ZnInGaO4 (space group R3m), Ag on Zn's site, ordered model, charge +1, no free-carrier scattering, 1e20 defects/cm³, averaged over directions by HSE06 (partly with r2SCAN force constants) + T-matrix and Boltzmann transport (remark: the same calculation in r2SCAN missed its lab check on dopants that give free carriers; the defect's scattering is probably a little low; the real, disordered material conducts heat much less well; probably a little high, from the phonon mesh) => κ_L reduction at 300 K 26 %, increase in thermal resistivity at 300 K 14 m K/kW
alpha-GaN, W-on-Ga substitution (W_Ga), 1 × 10^20 defects per cm^3, each with charge +1 and 2 unpaired electrons, no scattering by free carriers, mean over crystal directions by PBEsol (partly with r2SCAN force constants) + T-matrix and Boltzmann transport (remark: the same calculation in r2SCAN missed its lab check on dopants that give free carriers; the defect's scattering is probably a little low; leaves out scattering by the defect's spin or reorientation; from a small supercell, whose images affect the defect strongly) => κ_L reduction at 300 K 61 %, increase in thermal resistivity at 300 K 7.0 m K/kW
monoclinic HfO₂ (space group P2₁/c), Se-on-O substitution (Se_O), 3-fold coordinated O site, q = 0, Se off-center after relaxation, defect density 1e20 cm⁻³, orientational average by HSE06 (partly with r2SCAN force constants) + T-matrix and Boltzmann transport (remark: the same calculation in r2SCAN missed its lab check; the host's anharmonic force constants fit less well than usual) => κ_L reduction at 300 K 21 %, increase in thermal resistivity at 300 K 20 m K/kW
rutile SnO₂ (space group P4₂/mnm), As-on-O substitution (As_O), defect charge +3, off-center As resembling an interstitial next to a vacancy, scattering by free carriers excluded, 1e20 defects per cm³, mean over crystal directions by r2SCAN + T-matrix and Boltzmann transport (remark: this method missed its lab check on dopants that give free carriers; the defect's scattering is probably a little low) => κ_L reduction at 300 K 55 %, increase in thermal resistivity at 300 K 26 m K/kW
4H-SiC (space group P63mc), interstitial Ti, 4H polytype, charge +2, 2 unpaired electrons, no free-carrier scattering, 1e20 defects/cm³, averaged over directions by r2SCAN + T-matrix and Boltzmann transport (remark: this method missed its lab check on dopants that give free carriers; the defect's scattering is probably a little low; leaves out scattering by the defect's spin or reorientation) => κ_L reduction at 300 K 50 %, increase in thermal resistivity at 300 K 2.3 m K/kW
β-Ga₂O₃, Si-on-O substitution (Si_O), O site with CN = 3 (two neighbors are tetrahedral Ga), charge 0, Si off-center after relaxation, defect density 1E20/cm3, direction-averaged by PBEsol (partly with r2SCAN force constants) + T-matrix and Boltzmann transport (remark: the same calculation in r2SCAN missed its lab check; probably a little high, from the phonon mesh) => κ_L reduction at 300 K 23 %, increase in thermal resistivity at 300 K 17 m K/kW